DFT results

At the DFT-r2SCAN level, Ba2UCrO6 [Fm-3m] shows a VRH shear modulus G of 80.08 GPa, a Hill-averaged Young's modulus of 204.4 GPa, a maximum local spin moment of 2.389 Bohr magnetons, a Voigt-Reuss-Hill Poisson ratio ν_VRH of 0.276, a polycrystalline longitudinal sound velocity of 5.824 km s⁻¹ and a polycrystalline transverse sound velocity of 3.238 km s⁻¹.

At the TASK level, Ga2Al2NP3 [Cm, No. 8] shows a calculated band-gap energy of 1.2 eV.

According to DFT-PBEsol, La3CuSnSe7 [P63] (+2% biaxial strain in the (0001) plane) has an E(ε) − E(0) of 5.497 meV/atom and a mean in-plane stress σ_∥ (positive = tensile) of 1.750 GPa.

According to DFT-HSE06, CaIn2Te4 [I422, No. 97] (biaxially strained by -3% in the (001) plane) has an ε_⊥ (normal to the (001) plane) of 1.170 %.

At the DFT-r2SCAN level, Co3Sn2Pd2Ni [P-4m2, No. 115] shows a cell volume per atom of 14 Å^3/atom.

At the r²SCAN+rVV10 level, Ir3AgCu2Al2 [Pmmm, No. 47] shows a cell volume per atom of 13 Å^3/atom.

According to MS-B86bl, HfScIr2 [Pm-3m, No. 221] has a density of electronic states g(E) within roughly 0.4 eV on either side of the Fermi level of 0.686 states/eV per atom.

According to DFT-r2SCAN, Zr3NiO [Cmcm] (+1% uniaxial strain along [100]) has a lattice constant a of 3.369 Å, a b-axis length of 10.91 Å, a cell parameter along the c axis of 8.768 Å, a crystal density of 7.181 g/cm^3, an avg. NN distance r_NN of 2.371 Å and a shortest center-to-vertex distance in the Ni coordination polyhedron of 2.655 Å.

At the PET-MAD-S 1.6 (machine-learned potential) level, BaYAs [I4/mmm, No. 139] (remark: without LO-TO splitting) shows a highest Γ-point phonon frequency of 176 cm-1.

At the HSE12s level, Ti4NbW3Cu4 [Fmm2, No. 42] shows a density of electronic states g(E) within roughly 0.4 eV on either side of the Fermi level of 0.535 states/eV per atom.

According to DFT-HSE06, Ga2Al3P5 [Cm] (+1.5% uniaxial strain along [100], other dimensions held) has a photon energy at which the absorption coefficient reaches 10 μm⁻¹ of 3.757 eV, a reflectance R at λ = 589 nm of 25.13 %, a refractive index n (λ = 589 nm) of 3.011, a k (589 nm) of 0.000, a refractive index n (λ = 193 nm) of 2.223 and a k (193 nm) of 3.095.

According to DFT-r2SCAN, TaW4MoN6 [P3m1] has a lattice constant a of 2.953 Å, a cell parameter along the c axis of 19.02 Å, a crystal density of 12.67 g/cm^3 and an avg. NN distance r_NN of 1.982 Å.

At the DFT-HSE06 level, MnRu2Al3 [P4/mmm, No. 123] (keeping the MnFe2Al3 lattice) (remark: doubtful: a control may not isolate what it is meant to, or may not be quite as described) shows a density of electronic states g(E) within roughly 0.2 eV on either side of the Fermi level of 0.294 states/eV per atom, a spin polarization around the Fermi energy of -32.07 % and a maximum local spin moment of 3.663 Bohr magnetons.

According to r²SCAN+D3(BJ), SO2 [Aea2] (at 2 GPa) has a conduction-band effective mass of 1.92 m_e.

At the rigid-ion Morse (force field) level, K2NiF4-type Ca2GeO4 (under uniaxial strain of +0.5% in the [110] direction) shows an E(ε) − E(0) of 0.219 meV/atom and a uniaxial stress (tension positive) of 1.188 GPa.

At the DFT (LDA) level, Sc2MnMoO6 [R3, No. 146] (remark: doubtful: it includes the strain energy of another functional's geometry) shows an E_form of -3.0 eV per atom.

According to DFT-r2SCAN, ordered In0.375Ga0.5Al0.125As [Pm, No. 6] (biaxially strained by -1% in the (010) plane) has a largest In–ligand distance in the first coordination shell of 2.620 Å and an ε_⊥ (normal to the (010) plane) of 0.665 %.

According to rev-vdW-DF2, NbSTe [Cm, No. 8] (remark: doubtful: the average over energy may be far from the value at the Fermi level itself, and can even change the other way) has a density of electronic states g(E) within roughly 0.4 eV on either side of the Fermi level of 0.712 states/eV per atom.

At the PET-OMat-S (machine-learned potential) level, Mg2Cd3S4Te [R3m] (remark: without LO-TO splitting) shows a highest Γ-point phonon frequency of 358 cm-1.

At the B1WC level, Na2AgBiS4 [I-4, No. 82] shows a calculated band-gap energy of 1.6 eV.

According to DFT-r2SCAN, Co2Al3 [I4/mmm, No. 139] has a density of electronic states g(E) within roughly 0.2 eV on either side of the Fermi level of 0.268 states/eV per atom, a spin polarization around the Fermi energy of 55.12 % and a maximum local spin moment of 0.741 Bohr magnetons.

At the DFT-r2SCAN level, TiCo2Si6 [P-3m1, No. 164] (biaxially strained by -3% in the (11-20) plane) (remark: doubtful) shows an E(ε) − E(0) of 24.28 meV/atom.

According to DFT (LDA), MgPbSn2Te4 [Imma] (Imma order with 62% unlike pairs) (remark: doubtful: it includes the strain energy of another functional's geometry) has an E_form of -0.4 eV per atom.

According to DFT-HSE06, Ga3Al3P4Sb2 [P3m1, No. 156] has a crystal density of 3.925 g/cm^3, an avg. NN distance r_NN of 2.412 Å, a lattice constant a of 4.027 Å, a cell parameter along the c axis of 19.81 Å and an avg. NN distance at the Sb site (4 neighbors) of 2.581 Å.

According to vdW-DF3-opt1, Sc2Ag2Cu2InSn [P-4m2] has a cell volume per atom of 17 Å^3/atom.

At the PET-OMat-S (machine-learned potential) level, hexagonal Gd2O3 [P-3m1] (+1.8% shear strain between [11-20] and [1-100]) shows an E(ε) − E(0) of 0.597 meV/atom and a stress in shear of 0.764 GPa.

As measured, Fe2B (CuAl2 type, I4/mcm) at ambient pressure has a = 5.109, c = 4.248 Å. As measured, Fe2B (tetragonal, I4/mcm) at ambient pressure has a density of 7.34 g/cm³. At the DFT-PBEsol level, Fe2B [I4/mcm, No. 140] (at 3 GPa) shows a lattice constant a of 4.970 Å, a cell parameter along the c axis of 4.137 Å, a crystal density of 7.962 g/cm^3, an avg. NN distance r_NN of 2.106 Å, a shortest center-to-vertex distance in the B coordination polyhedron of 2.069 Å and a largest B–ligand distance in the first coordination shell of 2.125 Å.

At the HISS level, SrLaRu2Ge2 [P4mm, No. 99] shows a calculated band-gap energy of 0.0 eV.

According to DFT-r2SCAN, Li2MoF6 [P312] (-1.5% biaxial strain in the (0001) plane) has an ε_⊥ (normal to the (0001) plane) of 2.071 %.

At the rVV10 level, Sn2VReS8 [Imm2, No. 44] shows a cell volume per atom of 20 Å^3/atom.

According to MACE-MPA-0 (machine-learned potential), Pt4Pd4Ga [I4/mmm] has an elastic modulus C44 of 87.69 GPa, a Voigt-Reuss-Hill Poisson ratio ν_VRH of 0.374, a polycrystalline longitudinal sound velocity of 4.202 km s⁻¹, a polycrystalline transverse sound velocity of 1.882 km s⁻¹ and a Θ_D (elastic) of 254.7 K.

According to r²SCAN+D3(BJ), C5F3BrOS [P21/c, No. 14] (remark: doubtful: it relaxed to a cell whose proportions differ from the given one's by over 8%) has an E_form of -0.7 eV per atom.